DFT results

## CH2CH2I adsorbed on Ir(111) precovered with 11.6 F per nm², 1.03 nm² cell
rev-vdW-DF2 results
remark: this method missed its lab check on clean surfaces
formation energy (against CH4(g), HI(g) and H2(g)): -0.70 eV
change in adsorption energy from the clean surface (positive if weaker): -1.12 eV